Calculated properties

When RhH(CO)4(ads) → Rh(CO)4(ads) + H(ads) on Rh(111) at a NH precoverage of 6.0 nm⁻² (surface cell area 1.01 nm²) is calculated with r2SCAN+rVV10//rev-vdW-DF2 (remark: the same calculation in rev-vdW-DF2 missed its lab check on clean surfaces' barriers; the layer rearranges into a higher form than its reference, and a lower one may exist; the slab's lower magnetic state isn't used; the top lies below the separated reactants or products), the energy of the transition state relative to the gas-phase reactant is -3.62 eV.
When the reaction MoCp2Cl2* → Mo(cyclo[CCHCHCHCH])CpCl2* + H* on Mo(110) precovered with 1.7 (Cp) per nm² (1.75 nm² cell) is calculated with rev-vdW-DF2 (remark: this method missed its lab check on clean surfaces' barriers; the barrier may be too low, as DFT didn't follow the whole path; any barrier to entering the layer is left out), the energy of the transition state relative to the gas-phase reactant is -2.27 eV.
We ran RPBE//rev-vdW-DF2 on the reaction CH3OH* → CH2OH* + H* on Ru(0001) precovered with 5.9 O per nm² (1.02 nm² cell) (remark: the barrier may be too high, as the path starts above the reactants' lowest state; any barrier to entering the layer is left out) and found that its energy of the transition state relative to the gas-phase reactant is 0.91 eV.